First-principles data

Formula  Space group  Method  ΔH_f [eV per atom]
Ga2GeSe  I-42d  PBEsol+D3(BJ)  -0.2
InCuSc  F-43m  HSE  -0.3